compound; symmetry; case; method; remark; result
(100)-oriented Pu2Ni2Sn surface; P4/mbm, tetragonal; film thickness 3.5 Å; HISS; not the ground state; calculated Eg 0.00 eV
GeN3Br; P21/m; -; DFT (PBEsol); -; "transverse acoustic velocity vT in polycrystalline form 1.505 km/s; θD^el 189.8 K"